Calculated properties

crystal & symmetry & system & functional & remark & electron effective mass [m₀] \\
\hline
Ca2CdI6 & P-31m & - & rVV10 & - & 0.35 \\
K2PbGe2Se4 & C2/m & - & PBEsol & - & 0.27 \\
Ba2Ag2S2Se & C2/m & - & PBEsol+D3(BJ) & - & 0.24 \\
WMoSeTe3 & Pmn2_1 & 2D form, 1L & r2SCAN+rVV10 & - & 0.45 \\
Sc2CF2 & P-3m1 & - & LDA & - & 0.60 \\
BiSb3S6 & P2_1/m & - & PBEsol & - & 0.25 \\
Cs3H2F & I4/mmm & - & WC & - & 0.49 \\
Bi2Te3SeCl8 & P1 & - & vdW-DF-cx & - & 1.67 \\
TeP2O6F2 & P-3 & - & rev-vdW-DF2 & - & 1.17 \\
La2YScO6 & R3 & - & PBEsol & doubtful & 0.72 \\
Tl2NiBr4 & P4/mmm & - & PBEsol & doubtful: the gap is so narrow that the bands may be inverted & 0.80 \\
In2Al2GaP4As & Imm2 & - & PBEsol & doubtful & 0.38 \\
HfPt2S6 & R-3 & 2D form, 2 monolayers & vdW-DF3-opt1 & - & 0.87 \\
Zn4Sn2SiGeN8 & Pm & - & r2SCAN & - & 0.17 \\
Cd2Si2SbAs3 & C2 & - & HSE12 & - & 0.10 \\
Ag2CdSnS3Se & Cm & - & mBJ & - & 0.23 \\